Calculations on interstitial B in Hf3Zr2N4 (C2/m) with r2SCAN meta-GGA yield a single-atom boron binding energy in the host of 1.54 eV, a relaxation volume Ω$_{rel}$ of an interstitial boron atom of 5.4 Å³ and a change in total magnetization of the cell upon insertion of one B atom of 0.00 Bohr magnetons.

With r2SCAN meta-GGA, we obtain for B in an interstitial position in orthorhombic Ba$_{2}$LaO$_{3}$ (Immm) a single-atom boron binding energy in the host of -1.75 eV, a relaxation volume Ω$_{rel}$ of an interstitial boron atom of 28.2 Å³ and a change in total magnetization of the cell upon insertion of one B atom of 0.00 Bohr magnetons.

With r2SCAN meta-GGA, we obtain for B in an interstitial position in monoclinic TiTa$_{2}$C$_{2}$ (C2/c) a single-atom boron binding energy in the host of 1.62 eV, a relaxation volume Ω$_{rel}$ of an interstitial boron atom of 4.3 Å³ and a change in total magnetization of the cell upon insertion of one B atom of 0.00 Bohr magnetons.

With r²SCAN+rVV10, we obtain for B in an interstitial position in orthorhombic MgHg$_{2}$Se$_{2}$S (Cmc2$_{1}$) (remark: with one Hg atom pushed out of its site, may include the filling of a band) a single-atom boron binding energy in the host of -2.32 eV.

With r2SCAN meta-GGA, we obtain for interstitial B in IrB (P-6m2) (remark: with the framework broken) a single-atom boron binding energy in the host of -1.70 eV.

With r2SCAN meta-GGA, we obtain for B in an interstitial position in orthorhombic TaW (Cmmm) a single-atom boron binding energy in the host of -0.53 eV, a relaxation volume Ω$_{rel}$ of an interstitial boron atom of 9.6 Å³ and a change in total magnetization of the cell upon insertion of one B atom of 0.00 Bohr magnetons.

With r2SCAN meta-GGA, we obtain for B in an interstitial position in tetragonal VPt$_{8}$ (I4/mmm) a single-atom boron binding energy in the host of -0.12 eV, a relaxation volume Ω$_{rel}$ of an interstitial boron atom of 11.4 Å³ and a change in total magnetization of the cell upon insertion of one B atom of 0.80 Bohr magnetons.

With r2SCAN meta-GGA, we obtain for B in an interstitial position in tetragonal ZrPd$_{6}$Tl (P4/mmm) a single-atom boron binding energy in the host of 0.65 eV, a relaxation volume Ω$_{rel}$ of an interstitial boron atom of 7.9 Å³ and a change in total magnetization of the cell upon insertion of one B atom of 0.00 Bohr magnetons.